According to HSE06 hybrid DFT, ordered W₀.₂₅Mo₀.₇₅Ru (P-6m2, no. 187) has a DOS within ~0.2 eV of E_F of 0.635 states/eV per atom.

At the MS-PBEl level, Mg₂PdBi (P4/mmm, no. 123) shows a DOS within ~0.2 eV of E_F of 0.385 states/eV per atom.

According to DFT (PBEsol), La₂ZnIn (P4/mmm, no. 123) has a DOS within ~0.2 eV of E_F of 0.924 states/eV per atom, an average Fermi velocity of 2.926 10⁵ m/s, a shear modulus (VRH average) of 22.71 GPa, a Young's modulus E in the Hill approximation of 59.44 GPa, a single-crystal elastic constant C11 of 68.16 GPa and a single-crystal elastic constant C12 of 42.35 GPa.

According to HSE12s, the (311) surface plane of Ra₂Si (Fm-3m, no. 225) (9.7 Å slab) has a DOS within ~0.2 eV of E_F of 0.771 states/eV per atom.

According to HISS, Ti2Ge (I4/mmm) has a DOS within ~0.2 eV of E_F of 0.711 states/eV per atom.

At the DFT (PBEsol) level, the (100) surface of Zr4NiGe (I422) (6.5 Å film) shows a DOS within ~0.2 eV of E_F of 1.085 states/eV per atom.

According to r2SCAN meta-GGA, Sr₂Pd₂Ga (Immm, no. 71) has a DOS within ~0.2 eV of E_F of 0.459 states/eV per atom.

At the r2SCAN meta-GGA level, the (100) surface of BaAg2GaSn (P4/nmm) (11.8 Å film) shows a DOS within ~0.2 eV of E_F of 0.545 states/eV per atom.